DFT results

Task: estimate the r2SCAN+D4 result for trigonal GaBCH$_{3}$F$_{3}$ (20-21) in P-3m1, No. 164 (remark: perhaps lowered by a distortion).
Answer: specific surface energy 0.06 J/m²